First-principles data

intermediate in the gas-phase ligand metathesis Rh(CH$_2$CHCH$_2$)$_3$ + Zn(C$_2$H$_5$)$_2$ → Rh(CH$_2$CHCH$_2$)$_2$(C$_2$H$_5$) + Zn(CH$_2$CHCH$_2$)(C$_2$H$_5$), S = 0, old bonds retained and new bonds formed, not on the reaction path
functional: PW6B95-D3(BJ)//ωB97X-D3(BJ)
remark: not checked against measurements
ΔH_298 with respect to the isolated reactants: -1.0 kJ/mol

reactant adduct in the vapor-phase ligand-exchange step SiHCl$_2$CH$_3$ + Al(CH$_3$)$_3$ → SiHCl(CH$_3$)$_2$ + Al(CH$_3$)$_2$Cl, singlet state
functional: PBE0-D3(BJ)//ωB97X-D3(BJ)
remark: not checked against measurements
ΔH_298 with respect to the isolated reactants: -27.8 kJ/mol

reactant complex (RC) of the protolysis Ta(OH)$_2$Cl$_3$(g) + H$_2$O(g) → Ta(OH)$_3$Cl$_2$(g) + HCl(g), singlet state
functional: PBE0-D3(BJ)//ωB97X-D3(BJ)
remark: not checked against measurements
ΔH_298 with respect to the isolated reactants: -69.6 kJ/mol

intermediate in the gas-phase reaction ZrF$_4$ + SiHCl$_3$ → Zr(SiCl$_3$)F$_3$ + HF, singlet PES, new H–F bond alongside the initial Zr–F bond, without any other reacting bonds
functional: r²SCAN-D4//ωB97X-D3(BJ)
remark: not checked against measurements
ΔH_298 with respect to the isolated reactants: 170.5 kJ/mol